RPA@r²SCAN run on ordered TlI0.5Cl0.5 [Pm, No. 6] finished: mixing enthalpy with respect to Cmcm TlI and Cmcm TlCl = 45.90 meV per atom
PBEsol run on Au4Cu2Ga [I4/mmm, No. 139] finished: volume per atom = 16.1 Å³ per atom